Calculated properties

| Crystal | Symmetry | Theory | Heat of formation [eV/atom] |
|---|---|---|---|
| Al3ScSe4Te2 | #5 | HSE06 | -0.92 |